At the DFT (r2SCAN) level, Y4FeB14 [P4/mnc, #128] shows a zz component of the Y electric-field-gradient tensor in its principal axis system of -6.11 ×10²¹ V/m², a (Vxx − Vyy)/Vzz at the Y site of 0.34, a zz component of the Fe electric-field-gradient tensor in its principal axis system of 1.60 ×10²¹ V/m² and a (Vxx − Vyy)/Vzz at the Fe site of 0.00.